DFT results

Within HSE12s, PtCuSb (110) (Cmce) (9.8 Å thick layer) is found to have a theoretical band-gap energy of 0.0 eV.

Within PBEsol, the V_{Y}⁰ defect (site 1 of 2) in AlSc₃Y₂N₆ (C2) (48-atom supercell, elemental reference states) (remark: doubtful) is found to have a formation energy of 8.4 eV.